Computed values

Crystal; System; Method; Remark; Isotropic ²⁵Mg hyperfine coupling a [MHz]; Axial ²⁵Mg hyperfine coupling b (A∥ = a + 2b) [MHz]
B1 magnesia; complex formed by Sc incorporated on the Mg sublattice and the Mg vacancy, charge +2, spin 3/2, about C2v symmetry, nucleus: Mg with 6 O at 2.03 to 2.20 Å, 4.78 Å from the atom with the most spin, mean of 2 alike; r²SCAN on HSE06 geometries; the isotropic part lacks core polarization; 1.19; -0.19